DFT results

CuAl4 (space group R-3m); EAM (force field); C<sub>44</sub> 40.70 GPa; VRH Poisson's ratio 0.333; longitudinal sound speed in the polycrystalline material 6.530 km s⁻¹; v<sub>t</sub> (polycrystal) 3.270 km s⁻¹; Debye temperature derived from elastic moduli 445.0 K
Pd<sub>3</sub>AuSb<sub>8</sub> (space group #148), (0001) surface, thickness t = 7.5 Å; r2SCAN; E<sub>surf</sub> 0.94 J/m^2
AgInTe<sub>2</sub> (space group #33); LDA; calculated HOMO-LUMO energy gap ΔE<sub>HL</sub> 0.043 eV
rocksalt ScSe, Li<sub>Sc</sub>, 1-in-16 replacement; AM05 (remark: doubtful: it includes the strain energy of another functional's geometry); substitution energy E<sub>sub</sub> -0.35 eV
CaPdZn<sub>2</sub>Ge (space group #44); PET-OMAD-S (machine-learned potential) (remark: without LO-TO splitting); ω<sub>max</sub>(Γ) 232 cm⁻¹
Ir2CuAl4 (space group R-3m), neutral Cu vacancy, 49-atom cell; PBEsol; electronic DOS in a window of about ±0.4 eV centered on the Fermi energy 0.290 states/eV per atom
AuN2Te (space group No. 2); LDA (remark: doubtful: it includes the strain energy of another functional's geometry); enthalpy of formation 0.06 eV atom⁻¹
RhTeBr (space group P3m1), Mn substituting for Rh, 1 in 9; BEEF-vdW; substitution energy E<sub>sub</sub> 0.11 eV
LuBiO3 (space group R3c); HISS; calculated direct band gap 5.163 eV
RhNi<sub>5</sub>Cu<sub>6</sub> (space group #10), (001) surface, thickness t = 18.4 Å; PBEsol; mean NN distance 2.451 Å; vertical distance between the film's topmost and bottommost nuclei 16.44 Å; closest atom–atom distance 2.409 Å
Ta<sub>5</sub>Pt (space group #65); MACE-MPA-0 (machine-learned potential); volume 17.8 A^3/atom
Ti2N2O (space group P1), neutral O vacancy (site 1 of 3), 30-atom cell; optB86b-vdW; calculated largest energy gap near the Fermi level 0.916 eV; calculated HOMO-LUMO energy gap ΔE<sub>HL</sub> 0.059 eV
HfPTe (space group Immm), (100) surface, 10.8 Å film; MACE-MPA-0 (machine-learned potential); E<sub>surf</sub> 0.91 J/m^2
La2Pd4Ge3Si (space group P-4m2), neutral Ge vacancy (5-fold site), 30-atom cell; HSE06; electronic DOS in a window of about ±0.4 eV centered on the Fermi energy 0.422 states/eV per atom
SrPdSb (space group P63/mmc), (11-20) surface, 6.7 Å film; HISS; electronic DOS in a window of about ±0.4 eV centered on the Fermi energy 0.578 states/eV per atom
GeSi<sub>13</sub> (space group #8); PET-OMat-S (machine-learned potential); B<sub>0</sub> 85 GPa
Ag2CuSiS4 (space group I-4); r2SCAN+SOC; electronic DOS in a window of about ±0.4 eV centered on the Fermi energy 0.571 states/eV per atom
Au<sub>6</sub>Ag<sub>2</sub>Ge (space group #65), (010) surface, thickness t = 7.0 Å; HISS; workfunction 4.88 eV
NiAu<sub>2</sub>Zn, (110) thin film, approx. thickness 8 Å, Ag instead of the outermost Au; WC; workfunction 4.34 eV
Mn5Si3-type Zr<sub>5</sub>Si<sub>3</sub> (space group #193), Pt<sub>Si</sub>, 1-in-12 replacement; HSE12s; electronic DOS in a window of about ±0.4 eV centered on the Fermi energy 0.483 states/eV per atom
Li<sub>5</sub>SbO<sub>5</sub> (space group #12); HSE06; enthalpy of formation -1.97 eV atom⁻¹
Y<sub>2</sub>Pt<sub>3</sub>PdGa<sub>4</sub> (space group #115), V<sub>Y</sub><sup>×</sup>, 30-atom host supercell; r2SCAN+SOC; electronic DOS in a window of about ±0.4 eV centered on the Fermi energy 0.517 states/eV per atom
BaRhIrSn<sub>2</sub> (space group #119), (100) surface, thickness t = 8.9 Å; r2SCAN; workfunction 3.80 eV
Sc<sub>2</sub>CrH<sub>6</sub> (space group #225); HSE06; length of lattice vector a 6.508 Å; ρ 3.565 g/cm^3; mean NN distance 1.818 Å; closest atom–atom distance 1.680 Å